formula, case, method, remark, "segregation energy of Ca from the film's middle, negative if favorable [eV per Ca]"
a free-standing (101) film of 6 cation layers cut from tetragonal (P42/nmc) Hf0.5Zr0.5O2, "indexed on a 3.6 × 3.6 × 5.2 Å cell, Hf and Zr in alternate planes, bare, doped with 1 Ca for Hf and 1 O vacancy per 45 Å² cell, dopants in the outermost cation layer", r2SCAN on r2SCAN+rVV10 geometries, the same calculation in r2SCAN+rVV10 missed its lab check; the doped film is only metastable; the doped film is only metastable with the dopants in the middle; includes a rearrangement of a face with the dopants in the middle, -1.390